Calculated properties

bare Cu(111) versus α-cristobalite SiO2(101) with 4.9 NH2 per nm², initial uptake of methoxo(methyl)bis(methylcyclopentadienyl)hafnium with no inhibitor, precursor at 10 Pa
functional: transition-state theory on r2SCAN+rVV10 (no better than guessing on published processes)
remark: this method missed its lab check on sticking probabilities; first steps on ideal surfaces, not a film's selectivity; the limits are for a further step that takes 1 s or no time; the slab has a lower form; this approach missed its lab check on selectivity; uptake on Cu(111) may be too high
lower limit of log10 of the uptake rate on Cu(111) over that on aminated cristobalite (150 °C): 7.1
lower limit of log10 of the uptake rate on Cu(111) over that on aminated cristobalite (250 °C): 5.7
lower limit of log10 of the uptake rate on Cu(111) over that on aminated cristobalite (350 °C): 5.0
upper limit of log10 of the uptake rate on Cu(111) over that on aminated cristobalite (150 °C): 12.3
upper limit of log10 of the uptake rate on Cu(111) over that on aminated cristobalite (250 °C): 10.7
upper limit of log10 of the uptake rate on Cu(111) over that on aminated cristobalite (350 °C): 9.2